First-principles data

compound, symmetry, functional, remark, top zone-centre optical mode [cm^-1]
InI, Cmcm, PBEsol, without LO-TO splitting, 88